At the HSE06 level, Li2SnPoO6 in R3, rhombohedral shows a theoretical Eg of 2.37 eV. At the r2SCAN level, yavapaiite-type BaMo(PO4)2 shows a theoretical Eg of 0.66 eV.